Simulation summary

Within DFT (r2SCAN), the (11-20) surface of Zr2SbP (P63/mmc) (5.7 Å film) (remark: doubtful) is found to have an average DOS within approximately ±0.2 eV of the Fermi level of 0.198 states/eV per atom.
Within vdW-DF3-opt2, a neutral H interstitial in Hf8Ga2C3N3 (P-3m1) (48-atom cell, from the pure elements) (remark: doubtful: it includes the strain energy of another functional's geometry) is found to have an E_f of -0.06 eV.
Within DFT (r2SCAN), a neutral As-on-Si antisite (site 1 of 2) in La8Si5As (I-4) (28-atom cell) is found to have an average outward displacement of the defect's nearest neighbors of 0.013 Å and a maximum displacement of a host atom from its unrelaxed position of 0.022 Å.
CsNa2H3 (Immm) was studied in hybrid DFT (HSE06), where its calculated energy band gap equals 3.86 eV.
Within optPBE-vdW, a neutral S vacancy (site 3 of 3) in Zn6S5Te (C2) (pure-element reservoirs, 36-atom supercell) (remark: doubtful: it includes the strain energy of another functional's geometry) is found to have an E_f of 3.16 eV.
Within DFT (r2SCAN), a neutral Co-on-Mn antisite in Mn2IrCo3Ga2 (P-4m2) (32-atom cell, from the pure elements) is found to have an E_f of 0.21 eV.
Within optB86b-vdW, a neutral Se vacancy (next to 1 Ga and 3 Mn) in GaMn4CuSe8 (I-4m2) (pure-element reservoirs, 28-atom supercell) (remark: doubtful: it includes the strain energy of another functional's geometry) is found to have an E_f of 1.92 eV.
Within r²SCAN+D3(BJ)-ATM+SOC, a P substitutional on S (site 4 of 7) in W3NbS7Te (P3m1) (on 1 of 21 sublattice sites) is found to have an average DOS within approximately ±0.4 eV of the Fermi level of 0.329 states/eV per atom.